First-principles data

## polar Pca2_1 Hf$_{0.5}$Zr$_{0.5}$O$_2$(111) slab between the (0001) faces of two ruthenium electrodes shorted together, 6 cation layers thick, ordered cation sublattice, hcp Ru matched to the film's in-plane cell, single-domain model with abrupt interfaces, polarization taken relative to cubic fluorite, Nb-substituted first electrode plane at the top interface, polarization pointing toward that interface
RPBE on r2SCAN+rVV10 geometries results
remark: not checked against measurements; the film became distorted at an interface
out-of-plane electric field in the film (negative if it opposes the polarization): -3.4 MV/cm

## a shorted capacitor of wurtzite Al0.67Sc0.33N (0001) between Ti-ended TiN(111) electrodes, 8 cation planes thick, ordered alloy with zigzag chains of the rarer cation, rock-salt TiN strained to fit the film, abrupt single-domain model, with Sc in place of all the outermost cations at its top interface, polarized away from the top interface
r2SCAN+rVV10 results
remark: not checked against measurements; the electrode is strained by up to 5.6%; carriers spilled into the film in r2SCAN+rVV10, so barriers and fields reflect a pinned band edge, not the interface
out-of-plane electric field in the film (negative if it opposes the polarization): 14.4 MV/cm